Computed values

tetragonal Ba2Mg5Si3 in P4mm by DFT-r2SCAN → formation enthalpy -0.33 eV atom⁻¹
orthorhombic AlPb3Pd2 in Fmm2 by PET-OMAD-S (machine-learned potential) → formation enthalpy -0.21 eV atom⁻¹
rhombohedral CoNiS3 in R-3 by DFT-PBEsol → formation enthalpy -0.46 eV atom⁻¹
trigonal Se10TiW4 in P-3m1 by rev-vdW-DF2 → formation enthalpy -0.46 eV atom⁻¹
monoclinic Cu4Pt3Sn in C2/m by r2SCAN+rVV10 (remark: doubtful: it includes the strain energy of another functional's geometry) → formation enthalpy -0.21 eV atom⁻¹
SrZnC2O6 in R-3 by DFT-PBEsol → formation enthalpy -1.91 eV atom⁻¹
hexagonal Ag3Cd3Mg2 in P-6m2 by PET-OMAD-S (machine-learned potential) → formation enthalpy -0.15 eV atom⁻¹
NbIrCo6 in P4/mmm by DFT-PBEsol → formation enthalpy -0.04 eV atom⁻¹
orthorhombic CoGa4RhSc2 in Amm2 by MACE-MPA-0 (machine-learned potential) → formation enthalpy -0.67 eV atom⁻¹
trigonal Au3Co3In5Pd in P3m1 by PET-OMat-S (machine-learned potential) → formation enthalpy 0.01 eV atom⁻¹
rhombohedral C8MoSi5W2 in R3m by PET-OMAD-S (machine-learned potential) → formation enthalpy 0.15 eV atom⁻¹
tetragonal Fe4Mn4Pd in I4/mmm by mBEEF (remark: doubtful: it includes the strain energy of another functional's geometry) → formation enthalpy 0.13 eV atom⁻¹
monoclinic BaCaLaSrTe4 in P2/m by DFT (LDA) → formation enthalpy -1.70 eV atom⁻¹
Fe6GaSi in R-3m by PET-OMat-S (machine-learned potential) → formation enthalpy -0.19 eV atom⁻¹
cubic NiPt7 in Fm-3m, ferromagnetic by AM05 → formation enthalpy -0.03 eV atom⁻¹
CoAg2CuIn2 in P3m1 by DFT-PBEsol → formation enthalpy 0.12 eV atom⁻¹